## In1 Sn4 (space group Cmmm, orthorhombic)
r²SCAN results
share of sunlight that a flat surface absorbs: 15 %
plasmonic quality −ε1/ε2 at 532 nm: 1.85
reflectance at 532 nm: 86 %
transmittance of daylight through a film 10 nm thick: 11 %
contrast of the reflectance between polarisations at 532 nm: 5 points
ratio of the second-greatest to the greatest of the three principal plasma energies: 0.97

## Ca1 Cd4 Mg1 (space group P6/mmm, hexagonal)
r²SCAN results
share of sunlight that a flat surface absorbs: 24 %
plasmonic quality −ε1/ε2 at 300 nm: 1.07
reflectance at 300 nm: 59 %
transmittance of daylight through a film 10 nm thick: 23 %
contrast of the reflectance between polarisations at 300 nm: 24 points

## alpha-PdBi2 (space group C2/m)
r2SCAN+rVV10 results
share of sunlight that a flat surface absorbs: 32 %
plasmonic quality −ε1/ε2 at 800 nm: 0.19

## Ba4 Hg3 Pt1 (space group Im-3m, cubic)
r2SCAN+rVV10 results
share of sunlight that a flat surface absorbs: 39 %
plasmonic quality −ε1/ε2 at 800 nm: 0.96

## Al2 Mg3 Pd1 Zn3 (space group P-62m, hexagonal)
r²SCAN results
share of sunlight that a flat surface absorbs: 23 %
plasmonic quality −ε1/ε2 at 532 nm: 0.94
reflectance at 532 nm: 74 %
transmittance of daylight through a film 10 nm thick: 15 %

## Ag2 Se1 Te3 (space group P-3m1, trigonal)
r2SCAN+rVV10 results
share of sunlight that a flat surface absorbs: 25 %
plasmonic quality −ε1/ε2 at 633 nm: 0.87
reflectance at 633 nm: 77 %
transmittance of daylight through a film 10 nm thick: 15 %
contrast of the reflectance between polarisations at 633 nm: 7 points
mean ε2 of the transitions between bands from 800 to 2500 nm: 76.3

## Be2 Hf1 (space group P6/mmm, hexagonal)
r²SCAN results
share of sunlight that a flat surface absorbs: 40 %
plasmonic quality −ε1/ε2 at 800 nm: 0.58
reflectance at 800 nm: 70 %
transmittance of daylight through a film 10 nm thick: 39 %

## Pt1 Sc1 (space group Cmcm, orthorhombic)
r²SCAN results
share of sunlight that a flat surface absorbs: 43 %
plasmonic quality −ε1/ε2 at 633 nm: 0.00
reflectance at 633 nm: 53 %
transmittance of daylight through a film 10 nm thick: 26 %

## In4 Pt3 (space group P4/mmm, tetragonal)
r²SCAN results
share of sunlight that a flat surface absorbs: 32 %
plasmonic quality −ε1/ε2 at 633 nm: 0.53
reflectance at 633 nm: 59 %
transmittance of daylight through a film 10 nm thick: 36 %

## L10 PdCd
r²SCAN results
share of sunlight that a flat surface absorbs: 32 %
plasmonic quality −ε1/ε2 at 633 nm: 0.63
reflectance at 633 nm: 61 %
transmittance of daylight through a film 10 nm thick: 39 %
contrast of the reflectance between polarisations at 633 nm: 18 points
ratio of the second-greatest to the greatest of the three principal plasma energies: 0.73

## Au5 Sr1 (space group F-43m, cubic)
r²SCAN results
share of sunlight that a flat surface absorbs: 40 %
plasmonic quality −ε1/ε2 at 633 nm: 0.41
reflectance at 633 nm: 61 %
transmittance of daylight through a film 10 nm thick: 28 %
contrast of the reflectance between polarisations at 633 nm: 0 points
ratio of the second-greatest to the greatest of the three principal plasma energies: 1

## Ga1 Li1 Mg1 (space group P-3m1, trigonal)
r²SCAN results
share of sunlight that a flat surface absorbs: 34 %
plasmonic quality −ε1/ε2 at 300 nm: 1.86
reflectance at 300 nm: 76 %
transmittance of daylight through a film 10 nm thick: 9 %

## Li1 Na2 Rh1 Sn4 (space group P4/mmm, tetragonal)
r2SCAN+rVV10 results
share of sunlight that a flat surface absorbs: 43 %
plasmonic quality −ε1/ε2 at 633 nm: 0.23
reflectance at 633 nm: 59 %
transmittance of daylight through a film 10 nm thick: 27 %
contrast of the reflectance between polarisations at 633 nm: 22 points
ratio of the second-greatest to the greatest of the three principal plasma energies: 1

## C1 Sn1 Ti1 V1 (space group P-3m1, trigonal)
r2SCAN+rVV10 results
share of sunlight that a flat surface absorbs: 45 %
plasmonic quality −ε1/ε2 at 633 nm: 0.00
reflectance at 633 nm: 47 %
contrast of the reflectance between polarisations at 633 nm: 1 points

## Mg2RuGe (space group F-43m)
r²SCAN results
share of sunlight that a flat surface absorbs: 44 %
plasmonic quality −ε1/ε2 at 633 nm: 0.46
reflectance at 633 nm: 55 %
transmittance of daylight through a film 10 nm thick: 42 %
contrast of the reflectance between polarisations at 633 nm: 0 points
ratio of the second-greatest to the greatest of the three principal plasma energies: 1

## As4 Ba1 K1 Ru4 (space group Cmmm, orthorhombic)
r²SCAN results
share of sunlight that a flat surface absorbs: 57 %
plasmonic quality −ε1/ε2 at 633 nm: 0.00
reflectance at 633 nm: 45 %
transmittance of daylight through a film 10 nm thick: 30 %
contrast of the reflectance between polarisations at 633 nm: 5 points
mean ε2 of the transitions between bands from 800 to 2500 nm: 13.8

## Ni1 P1 Y1 (space group P-6m2, hexagonal)
r²SCAN results
share of sunlight that a flat surface absorbs: 52 %
plasmonic quality −ε1/ε2 at 633 nm: 0.27
reflectance at 633 nm: 56 %

## Ca1 Sb1 Te2 (space group P4/mmm, tetragonal)
r2SCAN+rVV10 results
share of sunlight that a flat surface absorbs: 26 %
plasmonic quality −ε1/ε2 at 800 nm: 7.28

## Bi2 Sb1 (space group P-3m1, trigonal)
r²SCAN results
share of sunlight that a flat surface absorbs: 3 %
plasmonic quality −ε1/ε2 at 250 nm: 3.49
reflectance at 250 nm: 76 %
transmittance of daylight through a film 10 nm thick: 27 %
contrast of the reflectance between polarisations at 250 nm: 4 points

## Ni1 Si2 Th1 (space group Cmcm, orthorhombic)
r²SCAN results
share of sunlight that a flat surface absorbs: 43 %
plasmonic quality −ε1/ε2 at 633 nm: 0.01
reflectance at 633 nm: 55 %

## Pd3Ge (space group Pbam), wavelength: 800, thickness: 10
r²SCAN results
share of sunlight that a flat surface absorbs: 38 %
transmittance of daylight through a film 10 nm thick: 26 %
width of the hyperbolic range of photon energy: 0.00 eV
contrast of the reflectance between polarisations at 800 nm: 1 points

## Hf1 Te1 (space group P-6m2, hexagonal), wavelength: 633, thickness: 10
r2SCAN+D4 results
share of sunlight that a flat surface absorbs: 53 %
share of daylight that a film 10 nm thick passes: 29 %
width of the hyperbolic range of photon energy: 0.00 eV

## Cd1 In1 Li1 Mg1 (space group I-4m2, tetragonal)
r²SCAN results
share of sunlight that a flat surface absorbs: 17 %
plasmonic quality −ε1/ε2 at 250 nm: 2.20
reflectance at 250 nm: 73 %
transmittance of daylight through a film 10 nm thick: 27 %
contrast of the reflectance between polarisations at 250 nm: 3 points
ratio of the second-greatest to the greatest of the three principal plasma energies: 1

## Li2Hg3PbBi4 (space group P4/mmm)
r²SCAN results
share of sunlight that a flat surface absorbs: 16 %
plasmonic quality −ε1/ε2 at 633 nm: 1.68
reflectance at 633 nm: 82 %
transmittance of daylight through a film 10 nm thick: 24 %
contrast of the reflectance between polarisations at 633 nm: 3 points
ratio of the second-greatest to the greatest of the three principal plasma energies: 1